Calculated properties

B3LYP-D4/C-PCM with 12 explicit outer waters predicts that [Ba(OH)(H2O)7]⁺ dissolved in water (dodecahedral, S = 0) has a hydrogen-bond number NHB (donor: outer waters, acceptor: solute) of 5.